First-principles data

r2SCAN predicts that osbornite (titanium nitride) has a work of adhesion to Ni(111) by r2SCAN of 2.02 J/m², an energy of the interface with Ni(111) by r2SCAN of 1.60 J/m² and a wetting ratio with Ni(111) by r2SCAN of 0.48.
r2SCAN+rVV10 gives monoclinic MoO2(10-1)/tetragonal W2B(101) a work of separation of 3.08 J/m², a shortest distance across of 1.88 Å and a contact potential of 1.71 eV.